crystal  functional  result
β-W(111) on rhombohedral KHoS₂(0001)  r2SCAN+rVV10  shortest film–substrate distance 3.46 angstrom; interface dipole 2.61 eV
orthorhombic Ir₂Si(100) on cubic gallium arsenide (100)  r2SCAN+rVV10  shortest film–substrate distance 2.41 angstrom
post-perovskite CaPtO₃(010) on rhombohedral yttrium oxyfluoride (0001)  r2SCAN+rVV10  shortest film–substrate distance 2.47 angstrom; interface dipole -0.27 eV
Fddd BaAu2P4(001) on F-43m InSb(110)  r2SCAN+rVV10  shortest film–substrate distance 2.81 angstrom
hexagonal Pd₂Ge(101̄0) on hexagonal zinc oxide (101̄0)  r2SCAN+rVV10  shortest film–substrate distance 1.93 angstrom; interface dipole -0.04 eV
Fd-3m C(111) on R3m MoS2(0001)  r2SCAN+rVV10  shortest film–substrate distance 3.13 angstrom
monoclinic Ni₃Sn₄(001) on cubic gallium nitride (100)  r2SCAN+rVV10  shortest film–substrate distance 1.96 angstrom
cubic carbon(111) on rhombohedral bismuth selenide (0001)  r2SCAN+rVV10  shortest film–substrate distance 3.18 angstrom
rhombohedral nickel(II) sulfide (112̄0) on orthorhombic ruthenium diphosphide (010)  r2SCAN+rVV10  shortest film–substrate distance 2.11 angstrom; interface dipole 0.32 eV
P4/mmm TiAl(110) on Pm-3m Rb3AuO(100)  r2SCAN+rVV10  shortest film–substrate distance 1.77 angstrom
rhombohedral nickel(II) sulfide (112̄0) on chalcopyrite magnesium germanium arsenide (110)  r2SCAN+rVV10  shortest film–substrate distance 2.34 angstrom; interface dipole 0.88 eV
fcc copper(111) on trigonal beryllium fluoride (101̄0)  r2SCAN+rVV10  shortest film–substrate distance 2.18 angstrom
hexagonal copper(II) sulfide (0001) on orthorhombic Y₃TaO₇(110)  r2SCAN+rVV10  shortest film–substrate distance 2.01 angstrom; interface dipole 1.39 eV
Pa-3 ZnSe2(100) on F-43m SiC(100)  r2SCAN+rVV10  shortest film–substrate distance 2.00 angstrom
orthorhombic dimolybdenum carbide (010) on orthorhombic barium disilicate (100)  r2SCAN+rVV10  shortest film–substrate distance 2.21 angstrom; interface dipole 3.77 eV
monoclinic zirconium tritelluride (001) on silica(100) (I4̄2d)  r2SCAN+rVV10  shortest film–substrate distance 3.45 angstrom; interface dipole 0.00 eV
cubic magnesium aluminate (111) on trigonal germanium dioxide (101̄0)  r2SCAN+rVV10  shortest film–substrate distance 1.78 angstrom
trigonal germanium dioxide (101̄0) on perovskite yttrium scandate (110)  r2SCAN+rVV10  shortest film–substrate distance 1.80 angstrom
orthorhombic dimolybdenum carbide (010) on cubic aluminum phosphide (110)  r2SCAN+rVV10  shortest film–substrate distance 1.94 angstrom; interface dipole -0.63 eV
tantalum nitride (101̄0) (P6̄2m) on cubic cadmium telluride (110)  r2SCAN+rVV10  shortest film–substrate distance 2.56 angstrom; interface dipole 0.19 eV
trigonal bismuth phosphate (101̄0) on trigonal hafnium disulfide (0001)  r2SCAN+rVV10  shortest film–substrate distance 2.94 angstrom
rhombohedral antimony(0001) on silica(101) (I4̄2d)  r2SCAN+rVV10  shortest film–substrate distance 3.10 angstrom; interface dipole 0.11 eV
titanium disilicide (010) (Fddd) on silica(101) (I4̄2d)  r2SCAN+rVV10  shortest film–substrate distance 1.80 angstrom
tetragonal tantalum arsenide (001) on rhombohedral Ge₄As₂Te₇(0001)  r2SCAN+rVV10  shortest film–substrate distance 3.49 angstrom; interface dipole -0.01 eV